Computed values

r²SCAN+rVV10 with HSE06 band edges predicts that P63/mmc GaS(0001) on P-3m1 SrMg2N2(0001) has a VBO (GaS relative to SrMg2N2) of -1.58 eV and a CBO (GaS relative to SrMg2N2) of -2.25 eV.
r²SCAN+rVV10 gives Fm-3m Be2C(111) on F-43m InP(111)B a work of separation W_sep of 0.841 J/m², a shortest nearest-neighbour distance across the interface of 1.92 angstrom and an interface dipole of -1.72 eV.